compound; system; method; remark; result
B_Ti in TiSi(210) (Si/Ti-terminated, site depth 5.1 Å); axes b < c < a, B relaxes off the site; r2SCAN+rVV10 on rescaled rev-vdW-DF2 geometries; the same calculation in rev-vdW-DF2 missed its lab check on pure metals; substitution energy E_sub with BH₃ gas minus 3/2 H₂ as the B reservoir and solid Ti as the Ti reservoir 3.07 eV
In in place of one Ti atom 0.6 Å below the Si/Ti-terminated C54-TiSi2(131) surface; axes a < b < c, In relaxes off the site; BEEF-vdW on rescaled rev-vdW-DF2 geometries; the same calculation in rev-vdW-DF2 missed its lab check on pure metals; "substitution energy E_sub with InH₃ gas minus 3/2 H₂ as the In reservoir and solid Ti as the Ti reservoir 0.31 eV; segregation energy relative to the equivalent site 4.6 Å below the surface (negative if this site is favored) -1.62 eV"